Computed values

LiAg3O2 (lithium silver oxide) (R-3m, no. 166) / PBE / Voigt–Reuss–Hill shear modulus: 6.62 GPa / polycrystalline Young's modulus (Hill): 19.21 GPa / c11: 72.40 GPa / c12: 61.29 GPa / c13: 59.90 GPa / c33: 85.02 GPa
Rh-Co compound RhCo (R-3m, no. 166), (11-20) facet, 7.8 Å film / PBEsol / net magnetic moment μ: 1.20 μB/atom
tetragonal SnF2, (001) facet, 10.2 Å film / PBE / electron affinity χ: 2.30 eV
Al5InN6 (aluminum indium nitride) (P31m, no. 157), (10-10) facet, 9.6 Å film / LDA / electron affinity χ: 3.89 eV
cubic Laves phase YAl2, neutral Y on the Al site (Y_Al), 24-atom cell / PBEsol / density of states N(E) averaged over approximately EF ± 0.4 eV: 0.569 states/eV per atom
RuCoSi2 (ruthenium cobalt silicide) (P2_1, no. 4), (100) facet, 9.2 Å film / PBE / electron work function: 4.41 eV
TiNiSi2 (titanium nickel silicide) (Pmn2_1, no. 31), (100) facet, 7.6 Å film / PBE / electron work function: 4.29 eV
ilmenite ZnSnO3 / PET-OMat-S (machine-learned potential) / cell volume per atom: 11.9 Å3/atom
TiNbGe4 (Amm2), (010) surface, 7.4 Å film / r2SCAN / density of states N(E) averaged over approximately EF ± 0.2 eV: 0.459 states/eV per atom
Nb2RuPt (P4/mmm), (110) surface, 8.1 Å film / LDA / density of states N(E) averaged over approximately EF ± 0.2 eV: 0.975 states/eV per atom
VTaC2 (R-3m) / r2SCAN / E_form: -0.64 eV per atom
Hg2ZnTe2S (Cm, no. 8) / r2SCAN / bulk modulus: 48 GPa